Calculated properties

InGaZnO<sub>4</sub> in the amorphous phase, O atom (bonded to 2 In, 1 Ga and 1 Zn; 2.61 Å from the defect) at an O vacancy holding two H (charge 0; as two H on metals; the missing O was bonded to 2 Ga and 1 Zn; nearest metals Ga at 1.9 Å, Zn at 2.1 Å, Ga at 2.5 Å, Ga at 3.1 Å and Zn at 3.4 Å) by LAK on r²SCAN geometries (remark: such values missed their lab check; a learned potential made the glass) → quadrupole coupling C_Q of ¹⁷O 2.03 MHz
HfCl<sub>4</sub>/α-cristobalite SiO<sub>2</sub>(101) with 4.9 Cl nm⁻², non-dissociative adsorption, θ = 0.61 nm⁻² by CCSD(T)-corrected RPA+rSE//r²SCAN+rVV10 (remark: not checked against measurements) → adsorption energy (negative if bound) -0.37 eV
clean Ru(0001) surface, reaction SiMe3(NMe2) → SiMe3* + NMe2* (SiMe3(NMe2) = (dimethylamino)trimethylsilane), A = 1.01 nm² per cell by optB88-vdW//r²SCAN+rVV10 (remark: not checked against measurements) → reaction energy (from the separated reactants to the adsorbed products, with the surface annealed) -1.57 eV